1. adsorbate-free Cu(111), C atom (bonded to 3 F and C) of intact adsorbed CF3COOH, areal coverage of 1.14 per square nanometer: PBEsol ΔSCF on r²SCAN+rVV10 geometries (remark: its lab check passed, but had no case like this; a charge-transfer final state, so the main line may lie higher) core-level C 1s binding energy (from the Fermi level, calibrated to one measured line) 292.14 eV
2. adsorbate-free Ru(0001), C atom (bonded to 3 H and C; one of 3 alike) of intact adsorbed NEt3, areal coverage of 0.99 per square nanometer: r²SCAN ΔSCF on r²SCAN+rVV10 geometries (remark: its lab check passed, but had no case like this; the hole is probably overscreened in this small cell; a charge-transfer final state, so the main line may lie higher) core-level C 1s binding energy (from the Fermi level, calibrated to one measured line) 285.58 eV